crystal; system; functional; remark; 0 K bond dissociation energy [eV]
gas-phase dissociation La(NH2)(NMe2)2 → La(NH2)(NMe2) + NMe2; -; B2GP-PLYP-D3(BJ)//ωB97X-D3(BJ); not checked against measurements; 3.50
gas-phase dissociation Mg(OEt)2 → Mg(OEt) + OEt; -; CCSD(T)//ωB97X-D3(BJ); "not checked against measurements; a structure keeps a stray imaginary mode"; 4.15
bond scission in a free WF4(NH2) molecule to form WF4 and NH2; -; CCSD(T)//ωB97X-D3(BJ); not checked against measurements; 3.54
gas-phase dissociation CoFCl(tmeda) → CoCl(tmeda) + F; tmeda: tetramethylethylenediamine; r2SCAN-D4//ωB97X-D3(BJ); not checked against measurements; 5.07
gas-phase dissociation Pt(OH)(hfac) → Pt(hfac) + OH; hfac: hexafluoroacetylacetonato; r2SCAN-D4//ωB97X-D3(BJ); not checked against measurements; 3.66
the gas-phase dissociation Ta(NtBu)Br → Ta(NtBu) + Br; -; CCSD(T)//ωB97X-D3(BJ); "not checked against measurements; includes a large, rough spin-orbit shift; a ground state's spin is unsure"; 3.77
the gas-phase dissociation Mo(CO)4(py) → Mo(CO)3(py) + CO; py: pyridine; B2GP-PLYP-D3(BJ)//ωB97X-D3(BJ); not checked against measurements; 1.61
gas-phase dissociation TiCl3(hfac) → TiCl2(hfac) + Cl; hfac: hexafluoroacetylacetonato; PBE0-D3(BJ)//ωB97X-D3(BJ); not checked against measurements; 2.90